Calculated properties

Task: estimate the a collision-limit estimate on CCSD(T)//PBE0-D3(BJ) result for the gas-phase reaction SiBr(NMe2)3 → SiBr(NMe2)2 + NMe2 (remark: not checked against measurements).
Answer: log10 of an upper bound on the high-pressure rate constant in s⁻¹ at 200 °C -25.2, log10 of an upper bound on the high-pressure rate constant in s⁻¹ at 300 °C -17.3 and log10 of an upper bound on the high-pressure rate constant in s⁻¹ at 400 °C -11.8

Task: estimate the a collision-limit estimate on r2SCAN-D4//PBE0-D3(BJ) result for the gas-phase reaction Sn(NMe2)3(OiPr) → Sn(NMe2)2(OiPr) + NMe2 (remark: not checked against measurements).
Answer: log10 of an upper bound on the high-pressure rate constant in s⁻¹ at 200 °C -0.2, log10 of an upper bound on the high-pressure rate constant in s⁻¹ at 300 °C 3.4 and log10 of an upper bound on the high-pressure rate constant in s⁻¹ at 400 °C 5.9